Sn6CsTe8 [No. 71] | r²SCAN+rVV10 | net magnetization 0.00 μB per atom
SnBi2Te4 [No. 166] | vdW-DF-cx | net magnetization 0.00 μB per atom
SmPrS3 [No. 62] | r²SCAN+rVV10 (remark: 4f moments left out) | net magnetization 0.00 μB per atom
MnTi [No. 221] | r²SCAN (remark: the magnetic order is undecided) | net magnetization 0.47 μB per atom